Computed values

Within HSE06 on r2SCAN geometries, an O atom (bonded to 1 In, 1 Ga and 1 Zn; 2.89 Å from the defect) at interstitial H (charge -1; as H on metal; nearest metals Zn at 1.8 Å, In at 2.0 Å, Ga at 2.8 Å, Ga at 3.1 Å and In at 3.2 Å) in InGaZnO4 with an amorphous structure (remark: such values missed their lab check; a learned potential made the glass; usually not the lowest form at this charge) is found to have a quadrupole coupling C_Q of ¹⁷O of 4.37 MHz.